DFT results

ordered Ta$_{0.75}$Nb$_{0.25}$ (Cmmm, orthorhombic), (010) face, 9.4 Å film by GGA-PBEsol => work function 4.82 eV
fcc iridium, (110) face, 5.5 Å film by GGA-PBE => work function 5.04 eV [experimental value: work function = 5.42 eV (fcc, single crystal, (110) face, field emission retarding potential)]
Fe$_3$Ni$_2$ (R$\bar{3}$m, rhombohedral), (0001) face, 4.0 Å film by GGA-PBEsol => work function 4.82 eV
B20 nickel monosilicide (P2$_1$3, cubic), (001) face, 11.3 Å film by GGA-PBE => work function 4.71 eV [experimental value: NiSi (Pnma): work function = 4.7 eV]
TaVWSi$_6$ (I4mm, tetragonal), (110) face, 4.5 Å film by GGA-PBEsol => work function 4.46 eV
millerite (NiS) (R3m), (11-20) surface, 9.4 Å film by GGA-PBEsol => work function 5.29 eV
elemental silver, (0001)-cut slab, about 12 Å thick, with Al for the outermost Ag by GGA-PBE => work function 4.19 eV
Ir2ZnB2 (I4/mmm), (101)-oriented surface, 8.6 Å film by LAK => work function 4.45 eV
MnNi2Si, (110) film, about 8 Å thick, with Fe for the outermost Mn by r2SCAN+rVV10 => work function 4.79 eV
Cu (Fm-3m), (110) surface, 5.0 Å film by GGA-PBE => work function 4.47 eV [experimental value: work function = 4.7 eV (fcc, (110) face)]
2H-niobium disulphide (P6$_3$/mmc, hexagonal), two-dimensional crystal, 2 layers by rVV10 => work function 6.23 eV
NiCu$_4$Al$_5$ (Cm, monoclinic), (010) face, 4.1 Å film by r2SCAN meta-GGA => work function 4.61 eV